{"compound": "monoclinic VHf₂SeS₅", "space_group": "Cm, no. 8", "system": "at 3 GPa", "method": "PBEsol", "magnetization M [Bohr magnetons per atom]": 0.1}
{"compound": "tetragonal Rb₂MnBr₄", "space_group": "I4/mmm, no. 139", "method": "r2SCAN", "remark": "not the ground state", "magnetization M [Bohr magnetons per atom]": 0.7}
{"compound": "hexagonal NbVPd₆", "space_group": "P6̄m2, no. 187", "method": "PBEsol", "magnetization M [Bohr magnetons per atom]": 0.2}
{"compound": "cubic Mn₃Ge", "space_group": "Pm3̄m, no. 221", "method": "PBEsol", "magnetization M [Bohr magnetons per atom]": 1.3, "measured": "Mn3Ge (D0_22, I4/mmm): saturation moment per atom 0.23 μB (298 K, composition Mn3.4Ge)"}
{"compound": "orthorhombic CrCu₃", "space_group": "Pmmn, no. 59", "method": "PBEsol", "remark": "not the ground state", "magnetization M [Bohr magnetons per atom]": 0.8}
{"compound": "orthorhombic IrCuO₄", "space_group": "Cmmm, no. 65", "method": "HSE06", "remark": "doubtful: the run may have ended in a false, metastable or unconverged electronic or spin state", "magnetization M [Bohr magnetons per atom]": 0.2}
{"compound": "Nb2TaVPb4Sb4", "space_group": "I4mm", "method": "LAK", "magnetization M [Bohr magnetons per atom]": 0.2}
{"compound": "half-Heusler ErNiBi", "method": "N12", "magnetization M [Bohr magnetons per atom]": 0.9}
{"compound": "hexagonal Ni₂Mo₃O₈", "space_group": "P6₃mc, no. 186", "system": "-1% uniaxial strain along [0001]", "method": "SOGGA", "remark": "doubtful: a label or description may not fit the structure that was computed", "magnetization M [Bohr magnetons per atom]": 0.3}
{"compound": "AlB2-type CrB₂", "space_group": "P6/mmm, no. 191", "method": "TM", "magnetization M [Bohr magnetons per atom]": 0.5}
{"compound": "tetragonal Mn₂AlZn", "space_group": "P4/mmm, no. 123", "method": "AM05", "magnetization M [Bohr magnetons per atom]": 1.3}
{"compound": "HfZrTi2Mn2Ru2", "space_group": "P-4m2", "method": "WC", "magnetization M [Bohr magnetons per atom]": 0.1}
{"compound": "orthorhombic MnPd₁₁", "space_group": "Immm, no. 71", "system": "spins ferromagnetic", "method": "r2SCAN", "magnetization M [Bohr magnetons per atom]": 0.7}
{"compound": "orthorhombic MnPt₂Al", "space_group": "Cmmm, no. 65", "system": "+3% biaxial strain in the (010) plane, other dimensions held", "method": "WC", "remark": "not the ground state", "magnetization M [Bohr magnetons per atom]": 1.1}
{"compound": "rhombohedral Ca₃NiMnO₆", "space_group": "R3̄c, no. 167", "system": "-3.6% biaxial strain in the (11-20) plane, other dimensions held", "method": "TASK", "remark": "not the ground state", "magnetization M [Bohr magnetons per atom]": 0.5}
{"compound": "NpH2", "space_group": "Fm-3m", "system": "+2.4% biaxial strain in the (001) plane, other dimensions held", "method": "rVV10", "remark": "not the ground state", "magnetization M [Bohr magnetons per atom]": 1.3}
{"compound": "Ti2CrMo", "space_group": "P4/mmm", "method": "rev-vdW-DF2+SOC", "magnetization M [Bohr magnetons per atom]": 0.5}
{"compound": "cubic TiCo₃", "space_group": "Pm3̄m, no. 221", "system": "on the lattice of ZrCo3", "method": "LDA", "magnetization M [Bohr magnetons per atom]": 0.7}
{"compound": "cubic PuRu", "space_group": "Pm3̄m, no. 221", "system": "+2.4% uniaxial strain along [110]", "method": "PBEsol", "remark": "doubtful", "magnetization M [Bohr magnetons per atom]": 2.1}
{"compound": "orthorhombic Mn₃CuAl₄", "space_group": "Pmmm, no. 47", "system": "-1.2% biaxial strain in the (001) plane", "method": "MS-B86bl", "magnetization M [Bohr magnetons per atom]": 0.8}
{"compound": "orthorhombic Ni₃Fe", "space_group": "Pmmn, no. 59", "method": "GAM", "magnetization M [Bohr magnetons per atom]": 1.2, "measured": "Ni3Fe (Cu3Au type, Pm-3m): saturation moment per atom 1.2 μB (0 K, ordered state)"}
{"compound": "tetragonal Ti₅Fe₄Rh", "space_group": "P4/mmm, no. 123", "method": "PBEsol", "magnetization M [Bohr magnetons per atom]": 0.0}
{"compound": "tetragonal CrMg₂AuN", "space_group": "P4/mmm, no. 123", "method": "HSE06", "remark": "not the ground state", "magnetization M [Bohr magnetons per atom]": 0.6}
{"compound": "tetragonal Co₄CuSn₅", "space_group": "P4/mmm, no. 123", "method": "optB86b-vdW", "magnetization M [Bohr magnetons per atom]": 0.2}
{"compound": "orthorhombic CrAs₂", "space_group": "Pnn2, no. 34", "method": "MN12-SX", "magnetization M [Bohr magnetons per atom]": 0.0}
{"compound": "tetragonal Ti₂CoAl", "space_group": "I4/mmm, no. 139", "method": "r2SCAN", "magnetization M [Bohr magnetons per atom]": 0.1}
{"compound": "tetragonal Mn₆C₂O", "space_group": "P4̄2₁m, no. 113", "method": "HSE06", "magnetization M [Bohr magnetons per atom]": 2.3}
{"compound": "tetragonal CoPt₃Al₂", "space_group": "P4mm, no. 99", "method": "LDA", "remark": "doubtful", "magnetization M [Bohr magnetons per atom]": 0.1}
{"compound": "monoclinic FeCo₄Pt₈", "space_group": "C2/m, no. 12", "system": "at 8 GPa", "method": "r2SCAN", "magnetization M [Bohr magnetons per atom]": 1.1}
{"compound": "monoclinic FeRuGa", "space_group": "P2₁/m, no. 11", "method": "HSE06", "magnetization M [Bohr magnetons per atom]": 1.2}
{"compound": "URhSb", "space_group": "F-43m", "method": "LDA", "magnetization M [Bohr magnetons per atom]": 0.7}
{"compound": "YbRuO3", "space_group": "Pnma", "method": "HSE06", "magnetization M [Bohr magnetons per atom]": 0.4}